{"formula": "tetragonal NdCuAl₃", "sg": "I4mm", "xc": "r²SCAN", "C11 [GPa]": 165, "C12 [GPa]": 38.5, "C13 [GPa]": 67.7, "C33 [GPa]": 139, "C44 [GPa]": 70.1, "C66 [GPa]": 65.2}
{"formula": "triclinic NaCaP₃O₉", "sg": "P-1", "xc": "r²SCAN", "C45 [GPa]": 5.4, "C46 [GPa]": 7.3, "C56 [GPa]": -0.7}
{"formula": "monoclinic Sc₆SbAs₃P₂", "sg": "C2/m", "xc": "r²SCAN", "C44 [GPa]": 81.7, "C55 [GPa]": 51.3, "C66 [GPa]": 47.6, "C15 [GPa]": 16.5, "C25 [GPa]": -7.8, "C35 [GPa]": -7.3}
{"formula": "rhombohedral ScCo₃Si₇", "sg": "R-3c", "xc": "r²SCAN", "C11 [GPa]": 319, "C12 [GPa]": 91.1, "C13 [GPa]": 90.6, "C33 [GPa]": 389, "C44 [GPa]": 136, "C14 [GPa]": -2.3}
{"formula": "monoclinic C₄H₄Li₂O₆", "sg": "P2₁/c", "xc": "r2SCAN+rVV10", "C46 [GPa]": 12.0}
{"formula": "rhombohedral La₂Rh₇", "sg": "R-3m", "xc": "r²SCAN", "C11 [GPa]": 246, "C12 [GPa]": 137, "C13 [GPa]": 110, "C33 [GPa]": 277, "C44 [GPa]": 49.7, "C14 [GPa]": 10.5}
{"formula": "TaIrGe", "sg": "F-43m", "xc": "r²SCAN", "C11 [GPa]": 299, "C12 [GPa]": 175, "C44 [GPa]": 106}
{"formula": "Ba2BN2Cl", "sg": "I4132", "xc": "r²SCAN", "C11 [GPa]": 76.9, "C12 [GPa]": 37.0, "C44 [GPa]": 12.4}
{"formula": "monoclinic MnVTe₃", "sg": "P2₁/m", "xc": "r2SCAN+rVV10", "C11 [GPa]": 81.3, "C12 [GPa]": 29.2, "C13 [GPa]": 31.4, "C22 [GPa]": 85.3, "C23 [GPa]": 31.8, "C33 [GPa]": 72.9}
{"formula": "cubic Sr₃AsN", "sg": "Pm-3m", "xc": "r2SCAN+rVV10", "C11 [GPa]": 126, "C12 [GPa]": 17.9, "C44 [GPa]": 38.1}
{"formula": "C12H12F12", "sg": "P-1", "xc": "r2SCAN+rVV10", "C11 [GPa]": 20.1, "C12 [GPa]": 9.2, "C13 [GPa]": 10.6, "C22 [GPa]": 18.0, "C23 [GPa]": 10.9, "C33 [GPa]": 23.7}
{"formula": "cubic ThIrSb", "sg": "F-43m", "xc": "r2SCAN+rVV10", "C11 [GPa]": 229, "C12 [GPa]": 85.3, "C44 [GPa]": 32.2}
{"formula": "tetragonal Ta₆MoPd", "sg": "I4/mmm", "xc": "r²SCAN", "C11 [GPa]": 348, "C12 [GPa]": 156, "C13 [GPa]": 172, "C33 [GPa]": 283, "C44 [GPa]": 105, "C66 [GPa]": 65.9}
{"formula": "orthorhombic PdSnS", "sg": "Pca2₁", "xc": "r²SCAN", "C11 [GPa]": 191, "C12 [GPa]": 63.3, "C13 [GPa]": 59.9, "C22 [GPa]": 196, "C23 [GPa]": 55.3, "C33 [GPa]": 195}
{"formula": "orthorhombic ZrCo", "sg": "Pnma", "xc": "r²SCAN", "C44 [GPa]": 58.4, "C55 [GPa]": 45.5, "C66 [GPa]": 69.7}
{"formula": "monoclinic Y₃AgGa₃", "sg": "C2/m", "xc": "r²SCAN", "C46 [GPa]": 5.1}
{"formula": "monoclinic Ag₂HgGeTe₂S₂", "sg": "C2", "xc": "r2SCAN+rVV10", "C46 [GPa]": 1.9}
{"formula": "trigonal CaBPO₅", "sg": "P3₁21", "xc": "r²SCAN", "C11 [GPa]": 199, "C12 [GPa]": 77.1, "C13 [GPa]": 45.1, "C33 [GPa]": 230, "C44 [GPa]": 47.0, "C14 [GPa]": -2.9}
{"formula": "monoclinic Ta₂Al₃", "sg": "C2/m", "xc": "r²SCAN", "C44 [GPa]": 143, "C55 [GPa]": 91.6, "C66 [GPa]": 117, "C15 [GPa]": 22.3, "C25 [GPa]": -11.3, "C35 [GPa]": -2.5}
{"formula": "orthorhombic Er₃Pt", "sg": "Pnma", "xc": "r²SCAN", "C44 [GPa]": -0.1, "C55 [GPa]": 27.9, "C66 [GPa]": 30.3}
{"formula": "monoclinic Ba₂BSe₄", "sg": "P2₁/m", "xc": "r2SCAN+rVV10", "C46 [GPa]": -3.1}
{"formula": "tetragonal MgCo₄Ga₅", "sg": "P4/mmm", "xc": "r²SCAN", "C11 [GPa]": 196, "C12 [GPa]": 92.6, "C13 [GPa]": 96.4, "C33 [GPa]": 175, "C44 [GPa]": 45.2, "C66 [GPa]": 90.6}
{"formula": "tetragonal Y₃RhPd₂", "sg": "P4/mmm", "xc": "r²SCAN", "C11 [GPa]": 138, "C12 [GPa]": 93.5, "C13 [GPa]": 76.1, "C33 [GPa]": 155, "C44 [GPa]": 32.8, "C66 [GPa]": 31.7}
{"formula": "MoPd2Pt3", "sg": "Cmmm", "xc": "r²SCAN", "C11 [GPa]": 333, "C12 [GPa]": 213, "C13 [GPa]": 195, "C22 [GPa]": 341, "C23 [GPa]": 205, "C33 [GPa]": 347}